Calculated properties

Calculations on La$_{3}$Ga$_{2}$Al$_{9}$ [Immm] with r2SCAN yield a d$_{NN}$(Ga–Al) of 2.62 Å, an Al–Al nearest-neighbor distance of 2.67 Å, a d$_{NN}$(La–Ga) of 3.22 Å and a d$_{NN}$(La–Al) of 3.26 Å.

With r2SCAN, we obtain for K$_{4}$PuO$_{5}$ [P$\bar{1}$] a d$_{NN}$(Pu–O) of 1.98 Å and a d$_{NN}$(K–O) of 2.61 Å.

With r²SCAN+rVV10, we obtain for Y8As4Se3 [C2/m] a d$_{NN}$(Y–As) of 2.82 Å and a d$_{NN}$(Y–Se) of 2.87 Å.

With r²SCAN+rVV10, we obtain for ThPoSe [Pnma] a d$_{NN}$(Th–Se) of 2.99 Å and a d$_{NN}$(Th–Po) of 3.39 Å.

Calculations on pyrite-type RhO$_{2}$ with r2SCAN yield a d$_{NN}$(Rh–O) of 1.98 Å.

Calculations on Sr2IrSn8 [P4/mmm] with r2SCAN yield a d$_{NN}$(Ir–Sn) of 2.82 Å, a Sn–Sn nearest-neighbor distance of 2.99 Å and a d$_{NN}$(Sr–Sn) of 3.37 Å.

Calculations on TiV6Al2 [C2/m] with r2SCAN yield a V–V nearest-neighbor distance of 2.55 Å, a d$_{NN}$(V–Al) of 2.62 Å and a d$_{NN}$(Ti–V) of 2.68 Å.

Calculations on Hf$_{4}$CoPdP$_{2}$ [Pm] with r2SCAN yield a d$_{NN}$(Co–P) of 2.34 Å, a d$_{NN}$(Pd–P) of 2.46 Å, a d$_{NN}$(Hf–Co) of 2.61 Å and a d$_{NN}$(Hf–P) of 2.62 Å.

Calculations on C6H4BCl3N2Se [C2/m] with r²SCAN+rVV10 yield a d$_{NN}$(C–H) of 1.08 Å, a d$_{NN}$(C–N) of 1.34 Å, a d$_{NN}$(B–N) of 1.54 Å, a d$_{NN}$(N–Se) of 1.76 Å and a d$_{NN}$(B–Cl) of 1.85 Å.

With r2SCAN, we obtain for PdSnS [Pca2$_{1}$] a d$_{NN}$(Pd–S) of 2.50 Å and a d$_{NN}$(Sn–S) of 2.51 Å.

Calculations on LaScB$_{12}$ [P4/mmm] with r2SCAN yield a B–B nearest-neighbor distance of 1.61 Å, a d$_{NN}$(Sc–B) of 3.00 Å and a d$_{NN}$(La–B) of 3.02 Å.

Calculations on TbNi4As2 [P42/mnm] with r2SCAN yield a d$_{NN}$(Ni–As) of 2.38 Å and a d$_{NN}$(Tb–As) of 2.87 Å.

With r2SCAN, we obtain for HfVMn [Amm2] a V–V nearest-neighbor distance of 2.50 Å, a Mn–Mn nearest-neighbor distance of 2.51 Å, a d$_{NN}$(V–Mn) of 2.51 Å, a d$_{NN}$(Hf–Mn) of 2.93 Å and a d$_{NN}$(Hf–V) of 2.96 Å.

Calculations on RbSrAlF$_{6}$ [Imma] with r2SCAN yield a d$_{NN}$(Al–F) of 1.78 Å, a d$_{NN}$(Sr–F) of 2.35 Å and a d$_{NN}$(Rb–F) of 2.77 Å.

With r2SCAN, we obtain for LaPd$_{2}$Bi [Pmmn] a d$_{NN}$(La–Pd) of 2.87 Å and a d$_{NN}$(Pd–Bi) of 2.89 Å.

With r²SCAN+rVV10, we obtain for Nd(HSeO$_{3}$)(SeO$_{3}$)·2H$_{2}$O [P2$_{1}$2$_{1}$2$_{1}$] a d$_{NN}$(H–O) of 0.97 Å, a d$_{NN}$(Se–O) of 1.68 Å and a d$_{NN}$(Nd–O) of 2.38 Å.

With r²SCAN+rVV10, we obtain for CsAlP$_{2}$Se$_{7}$ [C2] a d$_{NN}$(P–Se) of 2.18 Å, a d$_{NN}$(Al–Se) of 2.55 Å and a d$_{NN}$(Cs–Se) of 3.60 Å.

With r²SCAN+rVV10, we obtain for CsCuZrTeSe$_{2}$ [Cmcm] a d$_{NN}$(Cu–Se) of 2.41 Å, a d$_{NN}$(Cu–Te) of 2.59 Å, a d$_{NN}$(Zr–Se) of 2.72 Å and a d$_{NN}$(Cs–Se) of 3.57 Å.

With r2SCAN, we obtain for BaNi3As2 [C2/m] a d$_{NN}$(Ni–As) of 2.28 Å and a d$_{NN}$(Ba–As) of 3.31 Å.

With r²SCAN+U, we obtain for Ra$_{2}$MnPaO$_{6}$ [I4/mmm] a d$_{NN}$(Mn–O) of 1.95 Å, a d$_{NN}$(Pa–O) of 2.10 Å and a d$_{NN}$(Ra–O) of 2.95 Å.

Calculations on Ag5ZnAl6 [C2/m] with r2SCAN yield a d$_{NN}$(Zn–Al) of 2.74 Å and a d$_{NN}$(Ag–Al) of 2.75 Å.

Calculations on K$_{2}$Ni(CO$_{3}$)$_{2}$ [R$\bar{3}$m] with r²SCAN+U yield a d$_{NN}$(C–O) of 1.29 Å, a d$_{NN}$(Ni–O) of 2.09 Å and a d$_{NN}$(K–O) of 2.72 Å.

With r2SCAN, we obtain for NaLi3Ce2Se6 [C2/m] a d$_{NN}$(Ce–Se) of 2.70 Å, a d$_{NN}$(Li–Se) of 2.71 Å and a d$_{NN}$(Na–Se) of 2.95 Å.

Calculations on Ca$_{2}$LaGeS$_{4}$Cl$_{3}$ [Cmc2$_{1}$] with r2SCAN yield a d$_{NN}$(Ge–S) of 2.21 Å, a d$_{NN}$(Ca–Cl) of 2.74 Å and a d$_{NN}$(La–S) of 2.87 Å.

With r2SCAN, we obtain for La$_{2}$Ni$_{5}$Ga$_{3}$ [Ibam] a d$_{NN}$(Ni–Ga) of 2.39 Å, a Ni–Ni nearest-neighbor distance of 2.41 Å and a d$_{NN}$(La–Ni) of 3.05 Å.

With r²SCAN+U, we obtain for SrFePoO6 [C2] a d$_{NN}$(Fe–O) of 1.87 Å, a d$_{NN}$(Po–O) of 2.00 Å and a d$_{NN}$(Sr–O) of 2.54 Å.

With r²SCAN+U+rVV10, we obtain for CoCrI$_{6}$ [C2/c] a d$_{NN}$(Cr–I) of 2.73 Å and a d$_{NN}$(Co–I) of 2.76 Å.

Calculations on KAtO$_{3}$ [R3m] with r2SCAN yield a d$_{NN}$(At–O) of 1.97 Å and a d$_{NN}$(K–O) of 3.01 Å.

Calculations on KPuTiO$_{6}$ [P$\bar{3}$1c] with r²SCAN+U yield a d$_{NN}$(Ti–O) of 1.97 Å, a d$_{NN}$(Pu–O) of 2.00 Å and a d$_{NN}$(K–O) of 2.75 Å.

Calculations on Nb$_{2}$Mn$_{3}$Ir [C2/m] with r2SCAN yield a Mn–Mn nearest-neighbor distance of 2.49 Å, a d$_{NN}$(Mn–Ir) of 2.54 Å and a d$_{NN}$(Nb–Ir) of 2.92 Å.

Calculations on ZnSc6Se3S2 [C2/m] with r2SCAN yield a d$_{NN}$(Zn–Sc) of 2.62 Å, a d$_{NN}$(Sc–S) of 2.63 Å and a d$_{NN}$(Sc–Se) of 2.75 Å.

With r2SCAN, we obtain for Ca$_{6}$Al$_{2}$NF [Fm$\bar{3}$m] a d$_{NN}$(Ca–N) of 2.36 Å, a d$_{NN}$(Ca–F) of 2.54 Å and a d$_{NN}$(Ca–Al) of 3.47 Å.